r2SCAN predicts that delafossite CuRhO2 (temperature: 300) has a lattice thermal conductivity along c at 300 K by the Boltzmann equation in r2SCAN of 77.26 W/(m K) and a rise in the lattice thermal conductivity in r2SCAN at 300 K with one isotope of each element of 2.9 %.
r2SCAN gives KLi2Ba4Fe2H15 (P-3m1) (temperature: 300) a lattice thermal conductivity along c at 300 K by the Boltzmann equation in r2SCAN of 2.82 W/(m K).
r2SCAN+rVV10 gives BaZrTe3 (Pnma) (temperature: 300) a lattice thermal conductivity along c at 300 K by the Boltzmann equation in r2SCAN of 0.97 W/(m K).
r2SCAN predicts that spinel MgGa2O4 (temperature: 300) has a lattice thermal conductivity along c at 300 K by the Boltzmann equation in r2SCAN of 22.45 W/(m K) and a rise in the lattice thermal conductivity in r2SCAN at 300 K with one isotope of each element of 1.1 %. In the lab, MgGa2O4 (Fd-3m) shows a thermal conductivity of 16.26 W/(m K) (spinel, single crystal, 298 K).
r2SCAN gives Sr6AuAl7O16 (I-42d) (temperature: 300) a lattice thermal conductivity along c at 300 K by the Boltzmann equation in r2SCAN of 2.94 W/(m K).
r2SCAN+rVV10 predicts that AuInO2 (R-3m) (temperature: 300) has a lattice thermal conductivity along c at 300 K by the Boltzmann equation in r2SCAN of 35.50 W/(m K).
r2SCAN gives TiSnO4 (Cmm2) (temperature: 300) a lattice thermal conductivity along c at 300 K by the Boltzmann equation in r2SCAN of 17.37 W/(m K).
r2SCAN predicts that 4H-SiC (temperature: 300) has a lattice thermal conductivity along c at 300 K by the Boltzmann equation in r2SCAN of 334.70 W/(m K). Experimentally, it has a thermal conductivity of 345 W/(m K) (4H, single crystal, along c, 300 K, semi-insulating).
r2SCAN predicts that ScSbO4 (Cmmm) (temperature: 300) has a lattice thermal conductivity along c at 300 K by the Boltzmann equation in r2SCAN of 52.42 W/(m K) and a ratio of the lattice thermal conductivity to the linear expansion at 300 K in r2SCAN of 8.42 MW/m.
r2SCAN predicts that Sc2Ti3Ni4CuSn4Sb (Imm2) (temperature: 300) has a lattice thermal conductivity along c at 300 K by the Boltzmann equation in r2SCAN of 9.48 W/(m K) and a rise in the lattice thermal conductivity in r2SCAN at 300 K with one isotope of each element of 2.6 %.
r2SCAN gives Ba2AlPaO6 (Fm-3m) (temperature: 300) a lattice thermal conductivity along c at 300 K by the Boltzmann equation in r2SCAN of 6.44 W/(m K).
r2SCAN+rVV10 predicts that HgCd3Se4 (P-43m) (temperature: 300) has a lattice thermal conductivity along c at 300 K by the Boltzmann equation in r2SCAN of 1.15 W/(m K).
r2SCAN gives zinc-blende RuC (temperature: 300) a lattice thermal conductivity along c at 300 K by the Boltzmann equation in r2SCAN of 133.99 W/(m K) and a rise in the lattice thermal conductivity in r2SCAN at 300 K with one isotope of each element of 26.7 %.
r2SCAN gives Co3RhO6 (R3) (temperature: 300, grain: 20) a lattice thermal conductivity along c at 300 K by the Boltzmann equation in r2SCAN of 62.50 W/(m K).
r2SCAN gives Zn3BeS4 (P-4m2) (temperature: 300) a lattice thermal conductivity along c at 300 K by the Boltzmann equation in r2SCAN of 17.14 W/(m K) and a rise in the lattice thermal conductivity in r2SCAN at 300 K with one isotope of each element of 5.7 %.
r2SCAN gives Cs3AgAl4O8 (P-1) (temperature: 300) a lattice thermal conductivity along c at 300 K by the Boltzmann equation in r2SCAN of 1.50 W/(m K).
r2SCAN gives KMgAlAs2 (P2/m) (temperature: 300) a lattice thermal conductivity along c at 300 K by the Boltzmann equation in r2SCAN of 2.02 W/(m K).
r2SCAN+rVV10 gives Cs5SnP3 (P2_1/c) (temperature: 300) a lattice thermal conductivity along c at 300 K by the Boltzmann equation in r2SCAN of 0.24 W/(m K).
r2SCAN gives GeSiO4 (Cmmm) (temperature: 300) a lattice thermal conductivity along c at 300 K by the Boltzmann equation in r2SCAN of 68.69 W/(m K).
r2SCAN+rVV10 gives AuSbTe (C2/c) (temperature: 300) a lattice thermal conductivity along c at 300 K by the Boltzmann equation in r2SCAN of 2.88 W/(m K).
r2SCAN predicts that Ga4Zr3O12 (C2/m) (temperature: 300) has a lattice thermal conductivity along c at 300 K by the Boltzmann equation in r2SCAN of 4.52 W/(m K).
r2SCAN gives NaCdSb (Pnma) (temperature: 300) a lattice thermal conductivity along c at 300 K by the Boltzmann equation in r2SCAN of 1.18 W/(m K).
r2SCAN predicts that B4As3P (P-43m) (temperature: 300) has a lattice thermal conductivity along c at 300 K by the Boltzmann equation in r2SCAN of 393.73 W/(m K).
r2SCAN predicts that calcite-type AlBO3 (temperature: 300) has a lattice thermal conductivity along c at 300 K by the Boltzmann equation in r2SCAN of 42.54 W/(m K) and a ratio of the lattice thermal conductivity to the linear expansion at 300 K in r2SCAN of 8.36 MW/m.